## TiSi2 in Fddd, randomly placed F atoms on Si sites, 6.2 per 100 lattice sites, or 9% of the Si sites
DFT-PBEsol results
remark: many defects may have changed form on relaxing
shortest distance from F to the nearest F: 2.34 Å
shortest distance from F to the nearest Ti: 1.95 Å
shortest distance from F to the nearest Si: 2.36 Å
shortest distance from Ti to the nearest Ti: 2.73 Å
shortest distance from Ti to the nearest Si: 2.46 Å
shortest distance from Si to the nearest Si: 2.34 Å